trigonal AcAl2H [#156], temperature: 300, bands: hse06, carriers: holes, doping: 19 by strained cells' stresses (r2SCAN) => longitudinal modulus, as AMSET was given it 130 GPa
KSbTe2 [R-3m], temperature: 300, carriers: holes, doping: 19 by strained cells' stresses (r2SCAN+rVV10) => longitudinal modulus, as AMSET was given it 56 GPa
monoclinic ZnAl2As4 [#4], temperature: 300, bands: hse06, carriers: holes, doping: 19 by strained cells' stresses (r2SCAN) => longitudinal modulus, as AMSET was given it 116 GPa
BiAlBr6 [R3], temperature: 300, bands: hse06, carriers: holes, doping: 19 by strained cells' stresses (r2SCAN+rVV10) => longitudinal modulus, as AMSET was given it 26 GPa